Calculated properties

We ran DFT (r2SCAN) on La2Al3I12Br3 (R32) and found that its formation enthalpy is -1.27 eV/atom. We ran PBE+U on CsCoO2 (P212121) and found that its formation enthalpy is -1.37 eV/atom. When CrRuCl6 (C2) is calculated with r2SCAN+U+rVV10, the formation enthalpy is -1.07 eV/atom. When LuFe4Hf3O12 (Cmcm) is calculated with r2SCAN+U, the formation enthalpy is -2.84 eV/atom. We ran DFT (r2SCAN) on ScCoAs (Pnma) (spin polarisation off) and found that its formation enthalpy is -0.89 eV/atom. When Ti5VSb2 (P-4m2) is calculated with DFT (r2SCAN), the formation enthalpy is -0.40 eV/atom. We ran DFT (PBE) on Na2MnTeO6 (P-31c) and found that its formation enthalpy is -1.54 eV/atom. When Cs3Au3As2 (R-3m) is calculated with DFT (r2SCAN), the formation enthalpy is -0.61 eV/atom. We ran DFT (r2SCAN) on Li3AlP2 (I-42d) and found that its formation enthalpy is -0.85 eV/atom. When Fe2Mo3O12 (R32) is calculated with r2SCAN+U, the formation enthalpy is -1.82 eV/atom. Experimentally, Fe2Mo3O12 (P21/c) has a formation enthalpy of -2937 kJ/mol. When LaPdAuSnGe (P4/nmm) is calculated with DFT (PBE), the formation enthalpy is -0.74 eV/atom. We ran DFT (PBE) on W8AlGe (Cmmm) and found that its formation enthalpy is 0.09 eV/atom. When Rb2P3 (Fmmm) is calculated with DFT (PBE), the formation enthalpy is -0.46 eV/atom. When YBiPoSe2 (P63mc) is calculated with optB86b-vdW, the formation enthalpy is -1.06 eV/atom. When Pr2CoAlO6 (C2/m) (spin polarisation off) is calculated with DFT (r2SCAN), the formation enthalpy is -3.03 eV/atom. When Zn2GeS4 (I-4) is calculated with DFT (r2SCAN), the formation enthalpy is -0.71 eV/atom.